{"compound": "reduced-density amorphous InGaZnO4 (ρ = 5.53 g cm⁻³)", "system": "O atom (bonded to 2 In, 1 Ga and 1 Zn at 1.84 to 2.25 Å), quenched structure 2, no defects", "method": "LAK on r²SCAN geometries", "remark": "such values missed their lab check; a learned potential made the glass", "NQCC C_Q for ¹⁷O [MHz]": -1.76}